Computed values

[AM05+SOC] PtTaRu2 in Fm-3m: density of states N(E) averaged over approximately E_F ± 0.2 eV = 1.370 states/eV per atom, average band velocity magnitude at E_F = 2.529 10⁵ m/s
[GGA-PBEsol] Ta2GeSn in P3m1: density of states N(E) averaged over approximately E_F ± 0.2 eV = 0.532 states/eV per atom, average band velocity magnitude at E_F = 4.254 10⁵ m/s
[rev-vdW-DF2] Mo2NbZrN4 in P2/m, monoclinic, +0.75% (001) biaxial strain: density of states N(E) averaged over approximately E_F ± 0.2 eV = 0.328 states/eV per atom
[GGA-PBE] ZrVS2Se2, isolated sheet: density of states N(E) averaged over approximately E_F ± 0.2 eV = 0.518 states/eV per atom, spin polarization near E_F = 82.62 %, largest atomic spin magnetic moment = 1.100 μB
[WC] SnZrSe4, isolated sheet, uniaxially strained by -1% along a shortest lattice vector: density of states N(E) averaged over approximately E_F ± 0.2 eV = 0.191 states/eV per atom
[GGA-PBEsol] Pb2Ni3La in P6/mmm, hexagonal: density of states N(E) averaged over approximately E_F ± 0.2 eV = 1.123 states/eV per atom
[GGA-PBE] AlLa3B in Pm-3m, cubic, using the La3AlC cell parameters: density of states N(E) averaged over approximately E_F ± 0.2 eV = 0.975 states/eV per atom
[WC] V4NbTa in F-43m, cubic: density of states N(E) averaged over approximately E_F ± 0.2 eV = 1.520 states/eV per atom
[BLYP] Al5Rh4Ru in P4/m, tetragonal: density of states N(E) averaged over approximately E_F ± 0.2 eV = 0.157 states/eV per atom
[LDA (VWN)] MoTaSe4, isolated sheet, uniaxial strain of -1% in the sheet plane, transverse to the shortest primitive vector: density of states N(E) averaged over approximately E_F ± 0.2 eV = 0.588 states/eV per atom
[PBE+D3(BJ)] MoTiSe4 in P-6m2, hexagonal, [0001], [11-20] shear strain component = +1.5% (remark: doubtful): density of states N(E) averaged over approximately E_F ± 0.2 eV = 0.230 states/eV per atom
[r²SCAN] RhFe3N in Pm-3m, cubic, -1.6% (111) biaxial strain: density of states N(E) averaged over approximately E_F ± 0.2 eV = 0.521 states/eV per atom, spin polarization near E_F = -73.41 %, largest atomic spin magnetic moment = 2.927 μB
[rSCAN] Mn3Ag2Zn5 in P4/mmm: density of states N(E) averaged over approximately E_F ± 0.2 eV = 0.430 states/eV per atom, spin polarization near E_F = -28.98 %, largest atomic spin magnetic moment = 3.364 μB
[GGA-PBEsol] Ni2Co2SiGe3 in Pm, monoclinic: density of states N(E) averaged over approximately E_F ± 0.2 eV = 0.387 states/eV per atom
[GGA-PBEsol] PdPt3GeSi3 in Pm, monoclinic, +3% (100) biaxial strain: density of states N(E) averaged over approximately E_F ± 0.2 eV = 0.291 states/eV per atom, strain energy per atom = 20.25 meV atom⁻¹, mean in-plane stress σ_∥ (positive = tensile) = 7.336 GPa
[LAK] V3Hf2N5 in R-3m, rhombohedral, (0001) biaxial strain, ε_∥ = +1.6%, ε_⊥ = 0: density of states N(E) averaged over approximately E_F ± 0.2 eV = 0.696 states/eV per atom